| Crystal | Space group | System | Theory | Remark | Result |
|---|---|---|---|---|---|
| LaYAl2O6 | P-3m1 | - | MACE-MPA-0 (machine-learned potential) | - | Voigt–Reuss–Hill shear modulus 35.47 GPa; aggregate Young's modulus Y (VRH) 98.53 GPa; elastic modulus C11 149.7 GPa; elastic modulus C12 137.7 GPa; elastic modulus C13 133.7 GPa; elastic modulus C33 268.9 GPa |
| Co4PtNiAl2 | Cmmm | - | EAM (force field) | without LO-TO splitting | maximum zone-center phonon frequency (no LO-TO splitting) 334 cm⁻¹ |
| Lu3SnC | Pm-3m, #221 | - | PET-OMat-S (machine-learned potential) | - | longitudinal sound velocity vl (polycrystalline) 4.215 km/s; transverse wave speed cT in a polycrystalline solid 2.591 km/s; elastic-constant Debye temperature TD 306.2 K |
| URhGa5 | P4/mmm, #123 | +1.6% uniaxial strain along [100] | PBEsol | - | electronic density of states near the Fermi level (within about 0.2 eV) 0.631 states/eV per atom; strain energy Es 2.753 meV atom⁻¹; uniaxial normal stress (compression negative) 3.120 GPa |